Computed values

| crystal | symmetry | case | theory | remark | Sharvin conductance [G₀] | area-normalized ballistic conductance [×10¹⁵ S/m²] | specific ballistic conductance (G/A) divided by its bulk value | σ/σ_bulk in the constant relaxation time approximation with τ = τ_bulk |
|---|---|---|---|---|---|---|---|---|
| Pt₂Al₃ | P-3m1 | freestanding [2-1-10]-oriented nanowire, 0.76 nm in diameter,, 12-atom Al₇Pt₅ repeat unit, axial transport at 300 K | PBEsol + non-self-consistent spin-orbit coupling on rescaled r²SCAN geometries | not checked against measurements | 3.27 | 0.560 | 1.17 | 0.715 |